First-principles data

[r2SCAN on HSE06 geometries] monoclinic HfO2 (P21/c), Lu on Hf's site next to Y on Hf's site, charge -1, spin 1/2, about C1 symmetry, nucleus: O with 2 Hf at 2.00 to 2.09 Å and 1 Lu at 2.16 Å, 2.78 Å from the atom with the most spin (remark: this charge is never the stable one): quadrupole coupling eQVzz/h of ¹⁷O = 1.28 MHz, net spin on the atom (in its Voronoi cell) = 0.052 electrons
[r2SCAN on HSE06 geometries] θ-Al2O3, Si substitutional on Al (Si_Al), charge 0, spin 1/2, on the Al site with 4 O at a mean 1.77 Å, about C1 symmetry, nucleus: O with 3 Al at 1.77 to 1.85 Å, 3.22 Å from the atom with the most spin (remark: this charge is never the stable one): quadrupole coupling eQVzz/h of ¹⁷O = 2.73 MHz, net spin on the atom (in its Voronoi cell) = 0.036 electrons